Computed values

* Zn2Si2PSb3 (C2): DFT (PBEsol) (remark: doubtful) electron effective mass m* 0.18 m_e
* CaMg2Ga2N4 (Cm): DFT (PBEsol) (remark: without LO-TO splitting) top zone-centre optical mode 732 1/cm
* SnNi2Ba2SbGe4 (Amm2, No. 38): mTASK near-Fermi-level density of states (DOS, window half-width ≈ 0.2 eV) 0.323 states/eV per atom
* Mo3TiS6Te2 (P3m1, No. 156), +1.5% (0001) biaxial strain: DFT (r2SCAN) near-Fermi-level density of states (DOS, window half-width ≈ 0.4 eV) 0.197 states/eV per atom
* CdRbClBr2 (P21/m, No. 11), +1.5% (001) biaxial strain, out-of-plane dimension fixed: LAK theoretical E_gap 3.8 eV
* alpha-Ge3N4, +3.6% (11-20) biaxial strain: HSEsol theoretical minimum direct band gap 3.339 eV
* In2BP3 (I-4m2, No. 119), -1.5% (001) biaxial strain: DFT (LDA) cell volume per atom 19 Å^3/atom
* CdSc3N (Pm-3m): DFT (r2SCAN) calculated density 4.909 g/cc, average nearest-neighbor distance 2.412 Å, cell length a 4.454 Å, ⟨dNN⟩ (Cd site, 12-fold coordination) 3.150 Å
* HfBaP2 (R-3m, No. 166): DFT (r2SCAN) formation energy from the elements -1.3 eV/atom
* D03-ordered AlFe3: MEAM (force field) (remark: without LO-TO splitting) top zone-centre optical mode 339 1/cm
* LaYBi2 (R-3m), -1% biaxial strain in the (10-10) plane: rev-vdW-DF2 near-Fermi-level density of states (DOS, window half-width ≈ 0.2 eV) 0.153 states/eV per atom, ⟨vF⟩ 5.594 10⁵ m/s
* Ga2CuPd (P4/mmm, No. 123), fixed PdCuAl2 cell: DFT (PBEsol) near-Fermi-level density of states (DOS, window half-width ≈ 0.2 eV) 0.222 states/eV per atom, direction-averaged Drude plasma frequency 7.173 eV, free-carrier plasma energy in the ab plane 7.313 eV, Drude ħω_p (c-axis component) 6.883 eV, direction-averaged resistivity scaling figure of merit (ρ0λ) 11.01 10⁻¹⁶ Ω m², ρλ figure of merit for basal-plane transport 10.69 10⁻¹⁶ Ω m²
* Ag2MgSiTe4 (I-4, No. 82): AM05 formation energy from the elements -0.2 eV/atom
* La2YO3 (P-3m1), +1.2% biaxial strain in the (0001) plane: DFT (PBEsol) near-Fermi-level density of states (DOS, window half-width ≈ 0.2 eV) 0.438 states/eV per atom, energy relative to the unstrained structure 2.527 meV atom⁻¹, mean biaxial stress (tension positive) 2.292 GPa
* LiBaSeH (P4/nmm): DFT (LDA) minimum optical phonon frequency ω_min at the Γ point (imaginary modes negative) -175.2 1/cm, direction-averaged optical dielectric constant 5.520, directionally averaged long-wavelength refractive index 2.349, birefringence n∥ − n⊥ relative to the optic axis -0.059
* Nb2ScSi (P4/mmm, No. 123): DFT (PBEsol) (remark: without LO-TO splitting) top zone-centre optical mode 345 1/cm